Crystal & Symmetry & Case & Functional & Remark & Result \\
\hline
CaSnTe2 & P4/nmm & interstitial H & r²SCAN, against HSE06's band edges & - & defect donor level below the conduction band edge 0.62 eV; distance of the deepest charge transition level from the closer band edge 0.31 eV; acceptor ionization energy 0.31 eV; formation energy of interstitial H⁺ with the Fermi level at the valence band maximum 1.61 eV \\
MnCo5Pt4 & C2 & (111) surface & DFT-r2SCAN & - & surface energy 1.95 J m⁻² \\
K2La5In2Te6 (potassium lanthanum indium telluride) & #164 & - & r²SCAN+rVV10 & - & calculated energy gap 0.00 eV \\
Ru8Ca4SrBaSi8 & #111 & - & DFT-r2SCAN & - & incompressibility 116 GPa \\
Ca36N11Te18F & #5 & - & HSEsol & - & calculated energy gap 0.85 eV \\
Al2Ir3Ru2ZrHf2LiSi & #156 & - & DFT-r2SCAN & - & calculated energy gap 0.85 eV \\
Zr4Pb3C2 (zirconium lead carbide) & #187 & (0001) facet & DFT-r2SCAN & on (0001), next to Pb & dissociative adsorption barrier of gas-phase H2O (r2SCAN) 1.60 eV; dissociation barrier of adsorbed H2O (r2SCAN) 1.70 eV; ETS for H2O dissociation in r2SCAN 1.60 eV; final-state energy for H2O dissociation onto adjacent sites (r2SCAN) 1.26 eV \\
Cd2BaTl3Cl3F6 & #63 & - & r²SCAN+rVV10 & - & calculated energy gap 2.75 eV \\